## hydroxylated wurtzite ZnO(0001) surface with 5.6 OH per nm² in bridge sites, O atom (in CH4GaO; bonded to H and Ga, and to Zn of the surface) of the adsorbed product of the step O-GaMe2* + H2O → O-GaMe(OH)* + CH4 (earlier: GaMe3 binds at O-H and loses Me as CH4), coverage = 0.92/nm2
r2SCAN ΔSCF on r2SCAN+rVV10 geometries results
remark: its lab check passed, but had no case like this; the slab has an unscreened polarization field; the product may have lower forms
final-state contribution to the O 1s core-level shift relative to the substrate peak: 1.23 eV